{"formula": "IrCo3Ag", "sg": "R3m, rhombohedral", "xc": "GGA-PBEsol", "spin polarisation of the electronic states near the Fermi level [%]": -33.47, "largest atomic spin magnetic moment [μB]": 1.681}
{"formula": "HfTiVSe6", "sg": "Cm, monoclinic", "case": "uniaxial [010] strain of +3%", "xc": "vdW-DF-C09", "N(E) within ~0.2 eV of E_F [states/eV per atom]": 0.601, "spin polarisation of the electronic states near the Fermi level [%]": 79.34, "largest atomic spin magnetic moment [μB]": 1.378}
{"formula": "Sn2PtS3Se3", "sg": "P3m1", "case": "+1% uniaxial strain along [1-100]", "xc": "r2SCAN+D3(BJ)", "mean atomic volume [Å³/atom]": 23}
{"formula": "Ta2Cr3C2N3", "sg": "P3m1, trigonal", "case": "-1.5% biaxial strain parallel to (0001)", "xc": "r²SCAN", "N(E) within ~0.2 eV of E_F [states/eV per atom]": 0.228, "strain energy per atom [meV atom⁻¹]": 10.26, "average in-plane stress (tensile positive) [GPa]": -11.73}
{"formula": "Ta3Mo5", "sg": "R32", "xc": "GGA-PBEsol", "mean atomic volume [Å³/atom]": 16}
{"formula": "C26H26F2N2S3", "sg": "P-1, triclinic", "xc": "HSE06+D3(BJ)", "computed minimum direct energy gap [eV]": 1.656}
{"formula": "Au4Zn", "sg": "I4/mmm, tetragonal", "xc": "GGA-PBEsol", "N(E) within ~0.2 eV of E_F [states/eV per atom]": 0.272}
{"formula": "AsOF", "sg": "Cc, monoclinic", "case": "(100) plane strained biaxially by +3%, remaining dimensions unchanged", "xc": "HSE06+D3", "average electron effective mass [m_e]": 0.86}
{"formula": "ordered InSe0.5S0.5", "sg": "P-6m2, hexagonal", "case": "-1% biaxial strain parallel to (0001)", "xc": "r2SCAN+D3(BJ)", "a [angstrom]": 3.907, "unit cell dimension c [angstrom]": 16.75, "density ρ [g/cm³]": 5.110, "mean nearest-neighbour (NN) spacing [angstrom]": 2.574, "shortest In–X distance (X in the first shell) [angstrom]": 2.530, "distance from indium to the furthest atom in its first coordination sphere [angstrom]": 2.792}
{"formula": "Bi3InSe6", "sg": "R-3m, rhombohedral", "case": "R-3m-ordered, unlike-pair fraction 17%", "xc": "optPBE-vdW", "remark": "doubtful: it includes the strain energy of another functional's geometry", "formation energy from the elements [eV per atom]": -0.4}
{"formula": "NiAs-type CrS", "sg": "P63/mmc", "case": "on the lattice of NbS", "xc": "HSE12s", "computed bandgap [eV]": 0.0}
{"formula": "Sr2OTe", "sg": "P4/nmm, tetragonal", "xc": "GGA-PBEsol", "incompressibility [GPa]": 47}